Calculated properties

CuCdAlTe3 (C2221) by a search for surface states (r²SCAN) (remark: may differ on a face or cut of like energy) → theoretical energy range of the band gap covered by surface states 0.00 eV, theoretical in-gap extent of occupied surface states above the bulk VBM 0.00 eV, theoretical band gap narrowing due to unoccupied surface states 0.00 eV
SrSiN2 (P21/c), face: (0 1 0) by a search for surface states (r²SCAN) → theoretical energy range of the band gap covered by surface states 0.93 eV, theoretical in-gap extent of occupied surface states above the bulk VBM 0.16 eV, theoretical band gap narrowing due to unoccupied surface states 0.77 eV